DFT results

Task: estimate the HSE result for orthorhombic ScGaAl₂N₄ (space group No. 25).
Answer: volume 11.6 Å³ per atom

Q: What does GGA-PBEsol give for rhombohedral KCuCl₂ (space group No. 166) (-1% biaxial strain in the (0001) plane)?
A: The volume is 34.8 Å³ per atom.